Compound & System & Functional & Remark & Result \\
\hline
OH-terminated α-cristobalite SiO$_{2}$(101) bearing 4.9 single Si–OH groups per square nanometer & C atom (in C6H20HfLaN3O2; bonded to 3 H, N and La) of the adsorbed product of the step La-O-H* + Hf(NMe2)4 → La-O-Hf(NMe2)3* + HNMe2 (earlier: LaCp3 binds at O-H and loses Cp as CpH, then H2O replaces the grafted group's Cp with OH, releasing CpH (twice)), coverage 0.61 per nm² & r²SCAN+rVV10 & the product may have lower forms & d$_{min}$(C–H) 1.10 Å; longest C–H bond length 1.11 Å; length of the C–N bond 1.46 Å; length of the C–La bond 3.14 Å; perpendicular height above the outermost heavy atom of the adsorbate-free substrate 3.7 Å \\
hydroxylated monoclinic HfO2(001), with 7.6 bridging OH per nm² & C atom (in C6H18N3Sn; bonded to 3 H and N; C-N 1.47 Å) of the adsorbed product of the step O-H* + Sn(NMe2)4 → O-Sn(NMe2)3* + HNMe2, coverage 0.95 per nm² & r²SCAN+rVV10 & the product may have lower forms & d$_{min}$(C–H) 1.09 Å; longest C–H bond length 1.10 Å; perpendicular height above the outermost heavy atom of the adsorbate-free substrate 1.7 Å \\
bare Ru(0001) surface & C atom (in C2H6N; bonded to 3 H and N; one of 2 alike) of the adsorbed product of the step SiMe3(NMe2) → SiMe3* + NMe2*, coverage 0.99 per nm² & r²SCAN+rVV10 & the product may have lower forms & d$_{min}$(C–H) 1.10 Å; longest C–H bond length 1.11 Å; length of the C–N bond 1.46 Å; perpendicular height above the outermost heavy atom of the adsorbate-free substrate 2.7 Å \\